Calculated properties

Task: estimate the r2SCAN ΔSCF on r2SCAN+rVV10 geometries result for a surface Zr atom (bonded to 6 O, and to 2 O of the adsorbate; 1.1 Å below the adsorbate-free surface's top heavy atom) beside reacted acetylacetone (enol) (split into C5H7O2 (on Zr) and H (on O)) on ZrO2(-111) (monoclinic, hydroxylated, bridging OH at 4.5 nm⁻²) (at a coverage of 0.75/nm²) (remark: its lab check passed, but had no case like this; its calibration, in a metal, may not carry over; other products may be lower; less sure for a transition metal in a compound).
Answer: Zr 3d5/2 XPS binding energy referred to the vacuum level of the surface before adsorption and calibrated to a single measured peak 186.56 eV